First-principles data

According to PBEsol at r²SCAN's lattice, a pair made of an O-site vacancy and B on the Mg site (V_O–B_Mg) in B1 MgO (defect charge +1, Cs point symmetry) has a mean distance from B to 2 O neighbours (for the defect's B) of 1.426 Å.